Calculated properties

We ran harmonic transition-state theory on optB88-vdW//rev-vdW-DF2 on Al(CH3)3F* dissociation to Al(CH3)3* + F* on the IrAl(110) surface exposing both Al and Ir (remark: the same calculation in rev-vdW-DF2 missed its lab check on barriers; a bond is so stretched that an adsorbate may be little more than its pieces) and found that its log10 of the backward rate constant in s⁻¹ (300 °C, per site at unit coverages) is 0.7.

When the reaction N2H4* → 2 NH2* on Ru(0001) precovered with 0.6 cymene per nm² (1.59 nm² cell, cymene: p-cymene) is calculated with r²SCAN+rVV10//rev-vdW-DF2 (remark: the same calculation in rev-vdW-DF2 missed its lab check on clean surfaces' barriers), the activation barrier from the adsorbed reactant is 0.40 eV and the reverse activation barrier from the separately adsorbed products is 2.29 eV.